formula  system  method  Pd–N nearest-neighbour bond length for charge -2 [Å]  palladium displacement from the lattice site in the -2 charge state [Å]  Pd–N nearest-neighbour bond length for charge -3 [Å]  palladium displacement from the lattice site in the -3 charge state [Å]  Pd–N nearest-neighbour bond length for charge -4 [Å]  palladium displacement from the lattice site in the -4 charge state [Å]
beta-silicon nitride  Si-site Pd  HSE  2.03  0.20  2.00  0.45  2.03  0.74